{"compound": "SiPN3", "space_group": "Cc", "system": "compare: mixture", "method": "DFT-PBE", "volume per atom (PBE) [Å3/atom]": 11.52, "ΔE_f (PBE) [eV atom⁻¹]": -0.620}